At the RPBE level, hexagonal ZnO [P63mc] shows a computed band gap of 0.81 eV. Experimentally, ZnO (phase not stated) has a band gap of 3.2 eV (probably optical gap).